Computed values

fluorinated bixbyite Y2O3(111), with 9.3 F per nm², surface F atom (bonded to 3 Y; 0.3 Å below the surface's top heavy atom; one of 15 alike); r2SCAN+rVV10 (remark: one of several forms of this termination); shortest F–Y bond length 2.29 Å; F-Y bond length (max) 2.46 Å